Calculated properties

Formula	Case	Method	E_f [eV]
CdI2-type HfS2	neutral Hf-site vacancy, Hf-rich	r²SCAN+rVV10	8.34